Calculated properties

Formula & Space group & Theory & Computed band gap in the Hubbard-I approximation (zero or set by a 4f level) [eV] \\
\hline
SmThN2 & R-3m & PBEsol with Hubbard-I f levels & 0.00 \\
Chevrel-phase NdMo6Se8 & - & PBEsol with Hubbard-I f levels & 0.00 \\